Formula  Space group  Theory  Result
Ce4CBr2Cl3  C2/m  r²SCAN+U  nearest-neighbour bond length d(Ce–C) 2.56 angstrom; nearest-neighbour bond length d(Ce–Cl) 2.86 angstrom; nearest-neighbour bond length d(Ce–Br) 3.06 angstrom
Bi2La4SbTe  P2/m, No. 10  r²SCAN+rVV10  occupation n_5d per La atom 2.0; occupation n_4f per La atom 0.2; barycentre of the filled part of the La 4f band referenced to the Fermi energy -1.84 eV; occupation n_6s per Bi atom 1.6; barycentre of the filled part of the Bi 6s band referenced to the Fermi energy -10.75 eV; occupation n_6p per Bi atom 3.7
NbBr3  P-1, No. 2  r²SCAN+rVV10 shifted to the HSE06 gap  refractive index in the long-wavelength limit 2.56; electronic dielectric constant 6.54; refractive index at a wavelength of 589 nm 2.78; long-wavelength birefringence 0.536; optical birefringence at 589 nm 1.429; absorption threshold for vertical transitions at α = 1 μm⁻¹ 1.21 eV
Ga4CrV4  I4/mmm, No. 139  r2SCAN  ρ × λ (worst axis) 33.7 ×10⁻¹⁶ Ω m²
Ga2RhLa  P2_1/m, No. 11  r2SCAN  average Bader charge of La 1.42 e; average Bader charge of Rh -1.19 e; average Bader charge of Ga -0.11 e
In3MgCa4  R-3m, No. 166  r2SCAN  incompressibility 35 GPa
Ga3RbI4  Cmmm, No. 65  r²SCAN+rVV10  iodine 5p band centre (filled states only, valence band top at zero) -2.12 eV
Ru3B  Cmcm, No. 63  r2SCAN  lightness (L*) 85; CIE 1976 a* coordinate 2; colour coordinate b* 1; CIELAB chroma 2